Calculated properties

At the r²SCAN level, orthorhombic PtCu5Zn6 (#71) (remark: doubtful: it relaxed to a cell whose proportions differ from the given one's by over 8%) shows a density of states N(E) averaged over approximately EF ± 0.4 eV of 0.255 states/eV per atom.
At the MS0 level, monoclinic Sc5SbP3Se (#8) shows a density of states N(E) averaged over approximately EF ± 0.4 eV of 0.217 states/eV per atom.
At the r²SCAN level, monoclinic PdNb2S4Se2 (#12) shows a density of states N(E) averaged over approximately EF ± 0.4 eV of 0.156 states/eV per atom.
At the GGA-PBEsol level, neutral v_Co (7-fold site) in tetragonal Co9Se8 (#139) (supercell of 34 atoms) shows a density of states N(E) averaged over approximately EF ± 0.4 eV of 0.551 states/eV per atom.